Q: What does HSE06 (partly with r2SCAN force constants) + T-matrix and Boltzmann transport give for a copper interstitial in 4H-SiC in P6₃mc (4H, q = +1, n_def = 1×10²⁰ cm⁻³, T = 300 K, RTA without phonon-carrier scattering) (remark: the same calculation in r2SCAN missed its lab check on dopants that give free carriers; the defect's scattering is probably a little low; from a small supercell, whose images affect the defect strongly)?
A: The vibrational frequency below which modes carry 50% of the phonon heat flux is 2.6 THz and the Λph at 50% cumulative κph is 1600 nm.